dissociation of adsorbed CH3F into adsorbed CH3 and an adsorbed F atom on Si-terminated PtSi(011) (axes b < a < c) by r2SCAN+rVV10//rev-vdW-DF2 (remark: not checked against measurements) => ΔE_rxn (species adsorbed separately) -3.73 eV
surface reaction H2O(ads) + O(ads) → 2 OH(ads) on Si-terminated NbSi2(10-12) by r2SCAN+rVV10//rev-vdW-DF2 (remark: not checked against measurements; the surface itself rearranges) => ΔE_rxn (species adsorbed separately) -0.74 eV